DFT results

Task: estimate the r2SCAN meta-GGA result for zinc sulfide (ZnS) (space group P3m1) (+2.4% uniaxial strain along [1-100], other dimensions held).
Answer: mean nearest-neighbour distance 2.347 Å, minimum first-shell distance around S 2.345 Å and d_max from S to its first coordination shell 2.363 Å

Task: estimate the rVV10 result for CaSe2 (space group I4/mmm) (+2% uniaxial strain along [001]).
Answer: total energy per atom referenced to zero strain 1.167 meV atom⁻¹ and stress along the uniaxial loading direction (positive for tension) 0.667 GPa